Calculated properties

Calculations on Mg3MnO4 (C2/m, no. 12) (+1.5% uniaxial deformation along [001]) with LDA+U yield a maximum local spin moment of 4.553 μB.
Calculations on 6H-SiC (P63mc, no. 186) (initial space group P63mc) with DFT (PBEsol) yield a formation enthalpy of -0.27 eV/atom. In experiments on it, the formation enthalpy is -65.2 kJ/mol (6H, 298 K).